| Crystal | Symmetry | Method | Calculated smallest direct band-gap energy E<sub>g</sub>,dir [eV] | Calculated E<sub>g</sub>^SOC [eV] | Calculated lowest direct energy gap with spin–orbit effects [eV] |
|---|---|---|---|---|---|
| Ti<sub>2</sub>Sn<sub>3</sub>O<sub>10</sub> | #35 | HSE06 | 3.59 | 3.60 | 3.60 |